Calculations on a neutral tellurium vacancy defect (next to 4 Mg) in Cd3Mg2Se2Te3 (Imm2) (30-atom supercell, elemental reference states) with MACE-MPA-0 (machine-learned potential) yield a formation energy E_f of 3.8 eV.